1. BaAuGe (P-6m2), (11-20) surface, 6.7 Å film: HSE average DOS within approximately ±0.2 eV of the Fermi level 0.518 states/eV per atom
2. La-Pd-Ni-Sn compound La₃Pd₂NiSn₃ (P-62m), (10-10) slab, slab thickness = 19.7 Å: r2SCAN+rVV10 average DOS within approximately ±0.2 eV of the Fermi level 0.402 states/eV per atom
3. Y-Pd-Bi compound Y₃Pd₁₂Bi (P4/mmm), neutral palladium vacancy (V_Pd) (site 5 of 5), 32 atoms per supercell: r²SCAN average DOS within approximately ±0.4 eV of the Fermi level 0.371 states/eV per atom
4. ZrTi3Ge3Si5 (P2), Al substituting for Ge (next to 2 Ge, 7 Si, 3 Ti and 2 Zr), 1 in 9: HSE substitution energy E_sub 0.3 eV
5. niobium vanadium carbide Nb₂V₂C₃ (C2/m), (001) slab, slab thickness = 5.0 Å: r2SCAN+SOC calculated E_gap 0.0 eV
6. CuSe2 (P63/mmc), (11-20) surface, 9.5 Å film: GGA-PBEsol surface energy 0.4 J m-2
7. scandium osmium germanide ScOsGe (P-62m), (10-10) slab, slab thickness = 12.0 Å: HSEsol calculated E_gap 0.0 eV
8. francium lithium arsenide FrLi₂As, slab model of the (010) surface, approximately 14 Å thick, indexed in the ordered unit cell, with In on the outermost Li sites: HSE electron affinity χ 3.0 eV